{"compound": "Ni2Pd5Pt5Si6", "space_group": "Amm2", "method": "PBE", "formation energy from the elements [eV atom⁻¹]": -0.68}